{"compound": "amorphous SiO2 with 2.1 OSiMe3 and 2.1 OH per nm²", "system": "band of the rock of CH3 bonded to Si (mixed with the antisymmetric Si-C stretch of CH3 bonded to Si; motion of the slab's own bonds; the 3rd highest in wavenumber of 3 such; 10 modes per cell), 1.5 nm² cell", "method": "GGA-PBEsol", "remark": "not checked against measurements; one small patch, and a learned potential made the glass; less sure, as it couples to atoms that were held", "infrared intensity (per cell, field normal to the surface) [km/mol]": 7.0}
{"compound": "bare Si(001)-2×1", "system": "band of the antisymmetric stretch of H bonded to Ge and Si (one mode per cell) at the reacting site after the step Ge2H6(g) → Ge2H5* + H* (at neighbouring atoms of two dimers in one row (bare Si and bare Si)), A_cell = 2.4 nm²", "method": "GGA-PBEsol", "remark": "not checked against measurements; the product may have lower forms", "infrared intensity (per cell, field normal to the surface) [km/mol]": 160}
{"compound": "β-Si3N4(0001) with 6.0 NH2 and 6.0 NH per nm²", "system": "band of the N-C stretch of CH3 bonded to N (mixed with the skeletal bend at N bonded to two C and Hf; the highest in wavenumber of 3 such; one mode per cell) at the reacting site after the step N-H* + Hf(NEtMe)4 → N-Hf(NEtMe)3* + HNEtMe, 1.5 nm² cell", "method": "rev-vdW-DF2", "remark": "not checked against measurements; the product may have lower forms", "infrared intensity (per cell, field normal to the surface) [km/mol]": 1.4}
{"compound": "aminated monoclinic HfO2(001), with 3.8 bridging NH2 and 3.8 bridging OH per nm²", "system": "band of the twist of NH2 bonded to two Hf (mixed with the wag of NH2 bonded to two Hf; 4 modes per cell), 1.1 nm² cell", "method": "GGA-PBEsol", "remark": "not checked against measurements", "infrared intensity (per cell, field normal to the surface) [km/mol]": 4.6}
{"compound": "hydroxylated α-Al2O3(0001) surface with 15.3 bridging OH groups per nm²", "system": "band of the Al-O stretch of OH bonded to two Al and Hf (mixed with the skeletal bend at Al bonded to six O; motion of the slab's own bonds; one mode per cell) at the reacting site after the step O-H* + HfI4 → O-HfI3* + HI, A_cell = 1.4 nm²", "method": "GGA-PBEsol", "remark": "not checked against measurements; the product may have lower forms; less sure, as it couples to atoms that were held; rough, from few k-points", "infrared intensity (per cell, summed over both in-plane directions) [km/mol]": 220}
{"compound": "(3 OH + H2O)/GaN(0001) with one adsorbate atop every surface Ga", "system": "band of the scissor of OH2 bonded to Ga (the lower in wavenumber of 2 such; 2 modes per cell), A_cell = 1.0 nm²", "method": "rev-vdW-DF2", "remark": "not checked against measurements; the slab has an unscreened polarization field", "infrared intensity (per cell, field normal to the surface) [km/mol]": 15}
{"compound": "hydroxylated MgO(111), with 13.1 bridging OH per nm²", "system": "band of the O-H stretch of OH bonded to three Mg (12 modes per cell), A_cell = 0.9 nm²", "method": "rev-vdW-DF2", "remark": "not checked against measurements", "infrared intensity (per cell, field normal to the surface) [km/mol]": 18}
{"compound": "hydroxylated bixbyite In2O3(111), with 3.4 bridging OH per nm²", "system": "band of the skeletal bend at Si bonded to three C and O (mixed with the skeletal bend at In bonded to six O; antisymmetric In-O stretch of O bonded to two In and Si; the higher in wavenumber of 2 such; one mode per cell) at the reacting site after the step O-H* + SiMe3(NMe2) → O-SiMe3* + HNMe2, 1.8 nm² cell", "method": "rev-vdW-DF2", "remark": "not checked against measurements; the product may have lower forms; less sure, as it couples to atoms that were held", "infrared intensity (per cell, field normal to the surface) [km/mol]": 0.7}
{"compound": "pristine Ru(0001)", "system": "band of the O-H stretch of OH bonded to three Ru (one mode per cell) at the reacting site after the step H2O → OH* + H* (H2O dissociates at a bond to H), A_cell = 1.0 nm²", "method": "GGA-PBEsol", "remark": "not checked against measurements; the product may have lower forms", "infrared intensity (per cell, field normal to the surface) [km/mol]": 46}
{"compound": "(3 NH2 + NH3)/AlN(0001) with one adsorbate atop every surface Al", "system": "band of the wag of NH2 bonded to Al (mixed with the rock of NH2 bonded to Al; motion of the slab's own bonds; the highest in wavenumber of 3 such; one mode per cell), A_cell = 1.0 nm²", "method": "r2SCAN+rVV10", "remark": "not checked against measurements; the slab has an unscreened polarization field", "infrared intensity (per cell, field normal to the surface) [km/mol]": 0.6}
{"compound": "4H-SiC(0001) slab with one H adsorbed on every first-layer Si atom", "system": "band of the rock of CH3 bonded to Si (the 2nd highest in wavenumber of 3 such; 2 modes per cell) at the reacting site after the step Si-H* + SiMe3(NMe2) → Si-SiMe3* + HNMe2, A_cell = 1.0 nm²", "method": "rev-vdW-DF2", "remark": "not checked against measurements; the product may have lower forms", "infrared intensity (per cell, field normal to the surface) [km/mol]": 0.0}
{"compound": "Ge(100)-(2×1), with one OH and one H on each dimer, and every OH on the same side of the row", "system": "band of the O-H stretch of weakly hydrogen-bonded OH bonded to Ge (2 modes per cell) at the reacting site after the step O-H* + SiMe3(NMe2) → O-SiMe3* + HNMe2, 1.3 nm² cell", "method": "rev-vdW-DF2", "remark": "not checked against measurements; the product may have lower forms", "infrared intensity (per cell, field normal to the surface) [km/mol]": 23}
{"compound": "hydroxylated monoclinic ZrO2(-111), with 4.5 bridging OH per nm²", "system": "band of the rock of CH3 bonded to Si (the highest in wavenumber of 3 such; 3 modes per cell) at the reacting site after the step O-H* + SiMe3(NMe2) → O-SiMe3* + HNMe2, 1.3 nm² cell", "method": "GGA-PBEsol", "remark": "not checked against measurements; the product may have lower forms", "infrared intensity (per cell, field normal to the surface) [km/mol]": 2.1}